| formula | space group | case | theory | remark | lowest plasmon excitation energy (polarization-averaged or polarized along the best-conducting direction) [eV] |
|---|---|---|---|---|---|
| CaCuSb2 | P4/nmm | - | r²SCAN+rVV10, for the best-conducting or the mean polarisation | - | 2.53 |
| InCaLi2 | Fm-3m, #225 | - | r²SCAN+rVV10, for the best-conducting or the mean polarisation | above a zero of ε1 at 1.21 eV that is too damped to count | 10.90 |
| BiSb | Fm-3m, #225 | wavelength: 532, thickness: 10 | PBEsol, for the best-conducting or the mean polarisation | - | 4.81 |
| AcBaTe2F3 | P4mm, #99 | - | r²SCAN+rVV10, for the best-conducting or the mean polarisation | - | 3.12 |